Compound, Case, Theory, Remark, Shortest bond from adsorbate Co to surface Si [Å], Shortest bond from adsorbate Co to surface Co [Å]
atomic Co adsorbed on Si-terminated CoSi2(111) precovered with 8.1 O per nm², 1.12 nm² cell, rev-vdW-DF2, the surface itself rearranges; the layer rearranges into a lower form than its reference; the layer has a lower arrangement that the search missed; the search may have missed a lower arrangement of the layer; may include a further rebuilding of the surface, 2.11, 2.70